Calculated properties

NaPdSe in Pbam, No. 55 | r²SCAN | density 5.42 g/cc | energy relative to competing phases 134 meV atom⁻¹ | cohesion energy 3.23 eV/atom | total DOS at the Fermi energy 0.38 per eV per atom
TlAlF4 in P4/mmm, No. 123 | r²SCAN | density 6.09 g/cc | energy relative to competing phases 7 meV atom⁻¹ | cohesion energy 4.78 eV/atom; vs expt.: density = 6.09 g/cm³ (tetragonal)
AlCrO3(AsO4) in P1, No. 1 | r²SCAN | density 3.66 g/cc | cohesion energy 4.93 eV/atom
Li2ZrN2 in P-3m1 | r²SCAN | density 4.37 g/cc | energy relative to competing phases -114 meV atom⁻¹ | cohesion energy 5.00 eV/atom
Yb2SbF7 in Cmcm, No. 63 | PBE | density 6.71 g/cc | energy relative to competing phases 112 meV atom⁻¹ | cohesion energy 4.49 eV/atom
K2FeSiO4 in Pc, No. 7 | r2SCAN+U | density 3.21 g/cc | energy relative to competing phases -6 meV atom⁻¹
UVN3 in Pnma, No. 62 | r²SCAN | density 9.99 g/cc | energy relative to competing phases 132 meV atom⁻¹ | cohesion energy 6.25 eV/atom | total DOS at the Fermi energy 0.62 per eV per atom
LiTaN2 in R-3m, No. 166 | r²SCAN | density 8.61 g/cc | energy relative to competing phases 47 meV atom⁻¹ | cohesion energy 6.01 eV/atom
Ac2CoMnO6 in Fm-3m, No. 225 | r2SCAN+U | density 9.00 g/cc | energy relative to competing phases -64 meV atom⁻¹
TlCaI3 in R3c, No. 161 | PBE | density 4.62 g/cc | energy relative to competing phases 30 meV atom⁻¹ | cohesion energy 2.80 eV/atom
InVF3 in P63mc | r2SCAN+U | density 4.06 g/cc | energy relative to competing phases 118 meV atom⁻¹
Cs3Sc2Sb3 in P-62m | r²SCAN | density 3.73 g/cc | energy relative to competing phases 293 meV atom⁻¹ | cohesion energy 2.79 eV/atom